DFT (LDA) predicts that rhombohedral ZrSi4CGe4 in R3m has a mean density of states in a window of roughly ±0.2 eV centred on E_F of 0.459 states/eV per atom.
GFN1-xTB (tight binding) gives tetragonal HgCu2I4 an electron band mass of 0.23 mₑ.
DFT-PBE predicts that V3RhSi2Ge in Pnma has a net spin moment of 0.00 μB per atom.
HSE06@PBE gives orthorhombic aluminum niobium oxide (AlNbO4) in Cmmm (+1% biaxial strain in the (001) plane) a calculated E_gap of 3.35 eV.
DFT-PBE predicts that monoclinic intermetallic Fe3CoNi8 in P2/m has a min. optical phonon freq. at Γ (imag. as negative) of 113.7 cm-1.
PET-OMAD-S+D3(BJ) (machine-learned potential) gives α-NaS in P-62m (-1% biaxial strain in the (0001) plane) an energy relative to the unstrained structure of 1.010 meV/atom and an average in-plane stress (tensile positive) of -0.786 GPa.
DFT-PBE gives BaSrRuO4 in I4mm (-3% biaxial strain in the (001) plane) a V/N of 14.2 Å^3/atom.
DFT (LDA) predicts that orthorhombic hafnium titanium ruthenium nitride (Hf2TiRuN4) in Pmmm (at 2 GPa) has a V/N of 10.3 Å^3/atom.
r²SCAN+D3(BJ) predicts that trigonal Ti3Se5Te in P3m1 has a formation energy from the elements of -1.23 eV/atom.
DFT-PBEsol gives MgAg in Cmcm a min. optical phonon freq. at Γ (imag. as negative) of 32.48 cm-1.
AM05 gives trigonal Zn2SSe in P3m1 a calculated smallest direct gap of 1.499 eV.
DFT-r2SCAN gives tetragonal In2ClBr in P4/mmm (remark: doubtful) an electron band mass of 0.20 mₑ.